Computed values

Ge2SeTe [R3m], freestanding sheet, 1 layer by LDA+SOC (remark: doubtful) => electron affinity 3.72 eV
Ba2S6Th (100) [P42/nmc], 10.9 Å film by PBEsol => electron affinity 3.41 eV
Cd5S2SeTe2 (010) [Cm], 6.5 Å film by HSE06 => electron affinity 3.68 eV
W2Mo3S2Se8 [Cm], sheet, 1 layer by HSE12s => electron affinity 3.87 eV
RbMgBi [P4/nmm], (100) surface, 4.9 Å film by HSE06 => electron affinity 1.88 eV
S3TeW2 [Cm], freestanding sheet, 3 layers by LDA (remark: doubtful) => electron affinity 5.91 eV
Ti2GeO6 [P42/mnm], (001) surface, 13.2 Å film by HISS => electron affinity 3.64 eV
BiSbSnZn, (11-20)-oriented slab, about 9 Å thick (on the ordered crystal's own axes), with P for the outermost Bi by HSE06 => electron affinity 4.34 eV